crystal	space group	case	method	fraction of bulk bonds broken in the ideal cut (bond cutoff 3.09 Å) [%]	share of atoms with fewer nearest neighbours than in the bulk (ideal cut) [%]
Al3Pt2	P-3m1	freestanding 0.65-nm-diameter nanowire oriented along the [10-10] direction, 15 atoms/cell, cell formula Al9Pt6	r2SCAN	35	93